Simulation summary

r2SCAN meta-GGA gives palladium at the Σ5 (310)[001] symmetric tilt grain boundary in bcc molybdenum (interstitial site of lowest energy, 1 impurity atom per 0.78 nm²) (remark: this method missed its lab check) an energy change on moving the solute from a substitutional site in bulk Mo to the segregation site of 0.89 eV.
r2SCAN meta-GGA gives gold at the coincidence-lattice interface between the (110) face of Mo and the (001) face of TiN (most compressed Mo site, solute density 1/0.84 nm⁻², coincidence cell 12:10, twist 26.2°, ε(TiN) = -1.9%, -4.1%) (remark: not checked against measurements; an idealized interface, with no sites tried inside the TiN) an energy change on moving the solute from a substitutional site in bulk Mo to the segregation site of -0.45 eV.